Simulation summary

Q: What does r2SCAN+rVV10 give for Li6MgTe4 (space group R-3m)?
A: The net moment is 0.00 μB/atom.

Task: estimate the DFT (r2SCAN) result for Ti11N13 (space group Fmmm).
Answer: net moment 0.00 μB/atom

Task: estimate the r2SCAN+rVV10 result for D019 Ni3In.
Answer: net moment 0.00 μB/atom

Q: What does DFT (r2SCAN) give for Pd2Se (space group Pnma)?
A: The net moment is 0.00 μB/atom.

Task: estimate the DFT (r2SCAN) result for NaTi12B6O6N6 (space group P-62m).
Answer: net moment 0.00 μB/atom

Task: estimate the r2SCAN+rVV10 result for Li2CdSe2 (space group P42/nmc).
Answer: net moment 0.00 μB/atom

Q: What does DFT (r2SCAN) give for Ho3Sc2Ga3O12 garnet (remark: 4f moments left out)?
A: The net moment is 0.00 μB/atom.

Q: What does DFT (r2SCAN) give for CaTe2O7 (space group Imma)?
A: The net moment is 0.00 μB/atom.